DFT results

[PBEsol ΔSCF on r2SCAN+rVV10 geometries] clean C54-TiSi2(001), surface Ti atom (bonded to 8 Si, and to Cl and Hf of the adsorbate; level with the adsorbate-free surface's top heavy atom; one of 2 alike) beside intact adsorbed HfCl4, coverage = 0.64/nm2 (remark: its lab check passed, but had no case like this; the thin slab distorts; the surface is metastable, as it has a lower form; partly dissociated, with a bond stretched by over 18%; its calibration, in a metal, may not carry over): Ti 2p3/2 core-level binding energy relative to E_F (calibrated against one experimental peak) = 453.92 eV
[r2SCAN ΔSCF] TiN(001)/monoclinic HfO2(010)/TiN(001) capacitor, Ti atom (bonded to 1 H at 1.92 Å and 5 N at 2.01 to 2.14 Å; bonded to the added H; in the electrode's outer plane) at H on O's site (1.8 Å into the monoclinic HfO2(010) from the electrode's outer plane) in a stack (remark: atoms' shifts narrowly missed their lab check; one small model of the interface; the stack has a lower, rebuilt form): Ti 2p3/2 core-level binding energy referenced to E_F and calibrated against one experimental peak = 454.88 eV, Ti 2p CLS vs. the average BE in the defect-free electrode interior = -0.22 eV
[r2SCAN ΔSCF on r2SCAN+rVV10 geometries] clean (100) surface of TiN, surface Ti atom (bonded to 5 N, and to O of the adsorbate; 0.5 Å above the adsorbate-free surface's top heavy atom) beside the adsorbed product of the step RuO4 → RuO3* + O*, coverage = 0.86/nm2 (remark: its lab check passed, but had no case like this; may be in another magnetic state; its calibration, in a metal, may not carry over; the product may have lower forms; may include a change of magnetic state): Ti 2p3/2 core-level binding energy relative to E_F (calibrated against one experimental peak) = 454.61 eV
[PBEsol ΔSCF on r2SCAN geometries] TiN(001)/a-SiO2/TiN(001) stack with 1.7 extra O atoms per nm², Ti atom (bonded to 4 N at 2.08 to 2.12 Å; 2.1 Å from the defect's centre; 2.1 Å into the electrode from the electrode's outer plane) at an N vacancy (4.2 Å into the electrode from the electrode's outer plane) in a stack (remark: atoms' shifts narrowly missed their lab check; one small model of the interface): Ti 2p3/2 core-level binding energy referenced to E_F and calibrated against one experimental peak = 454.90 eV, Ti 2p CLS vs. the average BE in the defect-free electrode interior = -0.64 eV, Ti 2p initial-state shift with respect to the average binding energy in the electrode interior of the defect-free stack = -0.59 eV, final-state shift ΔE_final(Ti 2p) from the defect-free electrode-interior average = -0.05 eV